Calculated properties

We ran HSE06 on a (100)-oriented film of As2 Ca1 Co4 (roughly 14 angstroms thick, using the ordered phase's crystallographic axes, outermost arsenic atoms replaced by phosphorus) (remark: doubtful: the cells may be in different spin or electronic states, so their differences needn't come from the stated change) and found that its work function is 4.47 eV. When ordered PdGe0.5Si0.5(110) surface (P4mm) (19.3-Å-thick slab) is calculated with r²SCAN+rVV10, the work function is 4.75 eV. When Ca2 Rh1 Zn3(10-10) surface (P6_3/mmc) (9.2-Å-thick slab) is calculated with PBEsol, the work function is 2.68 eV. When a (110) film of Cr3Pd2 (about 8 Å thick, with Ta for the outermost Cr) is calculated with r2SCAN (remark: doubtful), the work function is 4.41 eV.